Computed values

DFT-PBEsol gives Pca2_1 ZrO2:(La,Si) with 6.25% La and 3.12% Si on the cation sublattice and 1.56% charge-compensating V_O on the O sublattice (zero stress, one Zr29La2SiO63 SQS supercell, coherent switching path through the t-phase) (remark: not checked against measurements) an energy of the polarization-reversed state with respect to the starting state, for a fixed dopant arrangement of 24.5 meV per formula unit and a ½ΔP on switching, c-axis component of 41.0 μC cm⁻².
RPBE//rev-vdW-DF2 predicts that the reaction CH3N(C)CH2CH(CH3)O* + O* → CH3N(C)CH2CH(CH2)O* + OH* on the Ni(111) surface has an activation barrier with respect to the separately adsorbed reactants of 2.14 eV.
scalar-relativistic r²SCAN gives the Be–Mo pair (neutral atoms, isolated) (lowest-energy state found, ratio of the interatomic potential to the unscreened nuclear repulsion) (remark: not checked against measurements) a screening function at r = 0.8 Å of 0.0277, a screening function at r = 0.9 Å of 0.0192, a screening function at r = 1 Å of 0.0133, a screening function at r = 1.1 Å of 0.00926, a screening function at r = 1.2 Å of 0.00667 and a screening function at r = 1.3 Å of 0.00494.
optB88-vdW//r²SCAN+rVV10 gives the reaction [C4H9S]* + MoO2Cl2 → Cl* + [C4H9S]MoO2Cl* at a full inhibitor layer of butanethiol (bound by BuSH → C4H9S* + ½ H2; 5.7 per nm²), less one molecule per cell, on bare Ru(0001) (1.57 nm² cell) (remark: not checked against measurements) a ΔE, separated reactants → adsorbed products of -2.61 eV.
r²SCAN on HSE06 geometries predicts that hydrogen in an interstitial position adjacent to a gallium monovacancy in zinc blende gallium arsenide (F-43m) (charge -1, spin 1/2, about Cs symmetry, nucleus: As with 4 Ga at 2.45 to 2.47 Å, 4.14 Å from the atom with the most spin, mean of 2 alike) (remark: probably depends on the cell's size) has a net spin within the atom's Voronoi cell of 0.025 electrons.
DFT-r2SCAN gives hcp Ru(10-10) under a thin melt-quenched SiO2 layer (layer of 39 atoms per nm², mean of 2 samples, cut with its top layer 0.78 Å above the next, 92 Å² surface cell) (remark: not checked against measurements; a learned potential made the layer) a k∥-conserving fraction of electron reflection of 0.48 and an interband share of electron reflection of 0.63.
HSE06-D3(BJ)//r²SCAN+rVV10 gives bis(ethylcyclopentadienyl)ruthenium adsorbed on a full inhibitor layer of ethanol (bound by EtOH + OH* → C2H5O* + H2O; 5.4 per nm²), less one molecule per cell, on amorphous Al2O3 with 7.2 OH per nm² (1.11 nm² cell) (remark: not checked against measurements; one patch of a glass that a learned potential made; the slab has a lower form) an adsorption energy for molecular (undissociated) adsorption, negative if favorable of -0.90 eV.
DFT-HSE06 gives a nitrogen substitutional in alpha-germanium (at the measured lattice, charge 0, spin 1/2, about C3v symmetry, nucleus: Ge with 4 Ge at 2.45 to 2.48 Å, 4.21 Å from the atom with the most spin, mean of 6 alike) (remark: probably depends on the cell's size; sensitive to the k-mesh; rough, as it's sensitive to the k-mesh; the isotropic part lacks core polarization) an isotropic hyperfine coupling A_iso of the ⁷³Ge nucleus of -14.2 MHz and a uniaxial part (A∥ − A_iso)/2 of the Ge-73 hyperfine tensor of -0.61 MHz.
optB88-vdW//rev-vdW-DF2 predicts that the reaction Mo(C6H6)2* → Mo(cyclo[CCHCHCHCHCH])(C6H6)* + H* on Mo(110) precovered with 11.4 H per nm² (slab cell with a surface area of 1.75 nm²) (remark: the same calculation in rev-vdW-DF2 missed its lab check on clean surfaces' barriers; the barrier may be too high, as the path starts above the reactants' lowest state; any barrier to entering the layer is left out) has a transition-state energy relative to the gas-phase reactant of -0.84 eV.
r²SCAN+rVV10 gives the nonpolar orthorhombic Pbcn polymorph of Hf0.5Zr0.5O2 at cation fractions of 6.25% In and 6.25% Ta (stress-free, Hf14Zr14In2Ta2O64 SQS supercell, one configuration) an average QTAIM atomic charge of In of 2.04 e, an average QTAIM atomic charge of Hf of 2.73 e, an average QTAIM atomic charge of Zr of 2.71 e, an average QTAIM atomic charge of Ta of 3.05 e and an average QTAIM atomic charge of O of -1.35 e.
rev-vdW-DF2 predicts that a 2-atom Rh cluster on Si(110), with one H on each top Si atom (lowest form found, including any reaction with the surface) (remark: the same calculation in r2SCAN+rVV10 missed its lab check; it reacts with the surface, and a lower structure may well be missing) has a binding energy per atom relative to isolated adatoms (positive = bound) of 0.61 eV, an energy per atom relative to the bulk metal of 1.09 eV and an energy released per atom on forming the adsorbed cluster from free gas-phase atoms (positive if exothermic) of 5.03 eV.
scalar-relativistic r²SCAN predicts that the O–Ne pair (neutral atoms, isolated) (lowest state found, a positive value means Ne is the positive end of the dipole) has a dipole moment at a separation of 0.07 Å of -0.26 D, a dipole moment at a separation of 0.1 Å of -0.42 D, a dipole moment at a separation of 0.125 Å of -0.53 D, a dipole moment at a separation of 0.15 Å of -0.63 D, a dipole moment at a separation of 0.2 Å of -0.86 D and a dipole moment at a separation of 0.25 Å of -1.22 D.